Crystal  Case  Functional  Remark  Result
a-SiOCN containing 11 at.% H (Si40O40N18C10H14 cell)  reaction Si-N + NH3 → Si-NH2 + H-N of one molecule with one Si-N bond, at one 1.77 Å bond picked as typical, with the attacked Si bonded to 1 O, 2 N and 1 C, and the leaving N to 3 Si at angles of 107° and 122° to the bond, before the molecule comes  r²SCAN+rVV10  the glass is a bond-switching model  attacked-Si Bader charge 3.03 e; QTAIM charge of the leaving N atom -2.31 e
methylated silica glass (SiCOH) with three Si atoms for every two methyl groups (simulation cell Si27C18O45H54)  reaction Si-O + HCl → Si-Cl + H-O of one molecule with one Si-O bond, local environment of one typical 1.62 Å bond before the molecule approaches: 4 O around the attacked Si, 2 Si around the departing O, with a 145° bond angle at the latter  r²SCAN+rVV10  the glass is a bond-switching model  attacked-Si Bader charge 3.27 e; QTAIM charge of the leaving O atom -1.64 e
hydrogenated amorphous silicon carbonitride (SiCN:H) with 39% H (modelled as Si36N22C28H54)  reaction Si-C + H2O → Si-OH + H-C of one molecule with one Si-C bond, at one 1.89 Å bond picked as typical, with the attacked Si bonded to 3 N and 1 C, and the leaving C to 2 H and 2 Si at angles of 107°, 110° and 115° to the bond, before the molecule comes  r²SCAN+rVV10  the glass is a bond-switching model  attacked-Si Bader charge 3.00 e; QTAIM charge of the leaving C atom -1.45 e
carbon-doped oxide (SiCOH) with one CH3 per Si (amorphous Si22C22O33H66 model)  reaction Si-O + HCl → Si-Cl + H-O of one molecule with one Si-O bond, unreacted molecule next to one representative bond, d(Si–O) = 1.61 Å, ∠Si–O–Si = 149°, attacked Si bound to 3 O + 1 C, leaving O to 2 Si  r²SCAN+rVV10  the glass is a bond-switching model  attacked-Si Bader charge 3.15 e; QTAIM charge of the leaving O atom -1.65 e; Bader charge of the chlorine from the molecule -0.42 e; QTAIM charge of the transferred H atom 0.39 e
hydrogenated amorphous silicon nitride (SiN:H) with 20% H (modelled as Si44N62H26)  reaction Si-N + H2S → Si-SH + H-N of one molecule with one Si-N bond, at one 1.79 Å bond picked for a low transition state, with the attacked Si bonded to 1 H and 3 N, and the leaving N to 1 H and 2 Si at angles of 119° and 126° to the bond, at the transition state  r²SCAN+rVV10  the glass is a bond-switching model  attacked-Si Bader charge 2.98 e; QTAIM charge of the leaving N atom -1.81 e; Bader charge of the sulfur from the molecule -0.44 e; QTAIM charge of the transferred H atom 0.35 e
organosilicate glass (SiCOH) with one methyl group to three Si (modelled as Si30C10O55H30)  reaction Si-O + H2O → Si-OH + H-O of one molecule with one Si-O bond, at one 1.62 Å bond picked as typical, with the attacked Si bonded to 4 O, and the leaving O to 2 Si at an angle of 132° to the bond, before the molecule comes  r²SCAN+rVV10  the glass is a bond-switching model  attacked-Si Bader charge 3.27 e; QTAIM charge of the leaving O atom -1.63 e
a-SiO2  reaction Si-O + H2 → Si-H + H-O of one molecule with one Si-O bond, at one 1.64 Å bond picked for a low product, with the attacked Si bonded to 4 O, and the leaving O to 2 Si at an angle of 157° to the bond, before the molecule comes  r²SCAN+rVV10  a learned potential made the glass  attacked-Si Bader charge 3.26 e; QTAIM charge of the leaving O atom -1.64 e
a-Hf2Si2O5N2  reaction Si-O + HF → Si-F + H-O of one molecule with one Si-O bond, at one 1.6 Å bond picked for a low transition state, with the attacked Si bonded to 3 O and 1 N, and the leaving O to 1 Si and 1 Hf at an angle of 137° to the bond, in the product  r²SCAN+rVV10  a learned potential made the glass; other bonds change too; the attacked bond doesn't fully break  attacked-Si Bader charge 3.21 e; QTAIM charge of the leaving O atom -1.42 e; Bader charge of the fluorine from the molecule -0.86 e; QTAIM charge of the transferred H atom 0.66 e
a-HfSiO4  reaction Si-O + H2 → Si-H + H-O of one molecule with one Si-O bond, one 1.61 Å bond taken as typical, in a 136° Si–O–Si linkage with 4 O on the attacked Si and 2 Si on the leaving-group O, once the product has formed  r²SCAN+rVV10  a learned potential made the glass; other bonds change too; the attacked bond doesn't fully break  attacked-Si Bader charge 3.10 e; QTAIM charge of the leaving O atom -1.50 e; Bader charge q of the attacking H from the incoming molecule -0.66 e; QTAIM charge of the transferred H atom 0.67 e
amorphous SiO2 with one OH group to six Si (modelled as Si36O75H6)  reaction Si-O + HF → Si-F + H-O of one molecule with one Si-O bond, at one 1.62 Å bond picked as typical, with the attacked Si bonded to 4 O, and the leaving O to 2 Si at an angle of 142° to the bond, before the molecule comes  r²SCAN+rVV10  the glass is a bond-switching model  attacked-Si Bader charge 3.25 e; QTAIM charge of the leaving O atom -1.64 e
amorphous Si42C10O64 cell representing H-free SiOC with 9 at.% C  reaction Si-C + H2O → Si-OH + H-C of one molecule with one Si-C bond, at one 1.89 Å bond picked as typical, with the attacked Si bonded to 3 O and 1 C, and the leaving C to 4 Si at angles of 107°, 114° and 117° to the bond, before the molecule comes  r²SCAN+rVV10  the glass is a bond-switching model  attacked-Si Bader charge 3.14 e; QTAIM charge of the leaving C atom -2.74 e
hydrogenated amorphous silicon-carbon alloy (a-SiC:H) with 42 at.% H (model composition Si40C44H60)  reaction Si-Si + H2 → Si-H + H-Si of one molecule with one Si-Si bond, at one 2.29 Å bond picked for a low transition state, with the attacked Si bonded to 2 C and 2 Si, and the leaving Si to 1 H, 2 C and 1 Si at angles of 94°, 107° and 116° to the bond, in the product  r²SCAN+rVV10  the glass is a bond-switching model; other bonds change too  attacked-Si Bader charge 1.72 e; QTAIM charge of the leaving Si atom 2.57 e; Bader charge q of the attacking H from the incoming molecule -0.72 e; QTAIM charge of the transferred H atom -0.65 e
a-SiBCN containing 8 at.% H (Si28B24N54C8H10 cell)  reaction Si-N + H2 → Si-H + H-N of one molecule with one Si-N bond, at one 1.9 Å bond picked for a low product, with the attacked Si bonded to 3 N and 1 C, and the leaving N to 1 B and 2 Si at angles of 103° and 154° to the bond, at the transition state  r²SCAN+rVV10  the glass is a bond-switching model; other bonds change too  attacked-Si Bader charge 2.70 e; QTAIM charge of the leaving N atom -2.15 e; Bader charge q of the attacking H from the incoming molecule -0.08 e; QTAIM charge of the transferred H atom 0.02 e
a-Si2N2O  reaction Si-N + H2O → Si-OH + H-N of one molecule with one Si-N bond, encounter complex before reaction at one 1.79 Å bond selected for a low-lying TS, attacked Si centre with 4 N ligands, departing N linked to 3 Si at 93° and 156° to that bond  r²SCAN+rVV10  a learned potential made the glass  attacked-Si Bader charge 3.08 e; QTAIM charge of the leaving N atom -2.30 e; Bader charge of the oxygen from the molecule -1.30 e; QTAIM charge of the transferred H atom 0.65 e
amorphous silicon nitride with excess silicon and 13 at.% incorporated H (SiN:H, simulated as Si52N56H16)  reaction Si-N + HF → Si-F + H-N of one molecule with one Si-N bond, at one 1.75 Å bond picked as typical, with the attacked Si bonded to 1 H and 3 N, and the leaving N to 3 Si at angles of 108° and 125° to the bond, with the molecule beside it, before it reacts  r²SCAN+rVV10  the glass is a bond-switching model  attacked-Si Bader charge 3.00 e; QTAIM charge of the leaving N atom -2.32 e; Bader charge of the fluorine from the molecule -0.80 e; QTAIM charge of the transferred H atom 0.72 e
amorphous Si4O5N2  reaction Si-O + H2O → Si-OH + H-O of one molecule with one Si-O bond, at one 1.65 Å bond picked for a low transition state, with the attacked Si bonded to 2 O and 2 N, and the leaving O to 2 Si at an angle of 91° to the bond, with the molecule beside it, before it reacts  r²SCAN+rVV10  a learned potential made the glass  attacked-Si Bader charge 3.19 e; QTAIM charge of the leaving O atom -1.62 e; Bader charge of the oxygen from the molecule -1.39 e; QTAIM charge of the transferred H atom 0.65 e